LaScAgGa in F-43m, no. 216
functional: PET-MAD-S 1.6 (machine-learned potential)
volume: 23.5 Å³/atom

La5NO2Se4 in C2/m, no. 12
functional: SevenNet-0 (machine-learned potential)
volume: 24.0 Å³/atom

(110) MgHf3N surface in Cmcm, no. 63, 9.4 Å slab
functional: r2SCAN meta-GGA
work function: 3.27 eV

InGa5P6 in P2, neutral Ga vacancy (site 3 of 3), 24-atom cell
functional: r2SCAN meta-GGA
mean outward shift of the defect site's first shell of neighbours: -0.102 Å
largest shift of a host atom: 0.124 Å

Pt2CuZn in R-3m, no. 166, neutral Zn-site vacancy, 36-site supercell, all Δμ = 0 relative to the elemental phases
functional: WC
remark: doubtful: it includes the strain energy of another functional's geometry
defect formation energy: 1.46 eV

Li3UO4 in I4/mmm
functional: HSE06 hybrid DFT
calculated band gap: 3.44 eV

beta-YDS in C2/m, no. 12, Au dopant on a Si site, substituted fraction x = 1/6
functional: DFT (PBEsol)
net spin moment of the cell: 1 μB
largest spin moment on one atom: 0.394 μB

Ga5AlAs2Sb4 in Pm, neutral Sb interstitial, 24-atom cell
functional: r2SCAN meta-GGA
largest shift of a host atom: 2.136 Å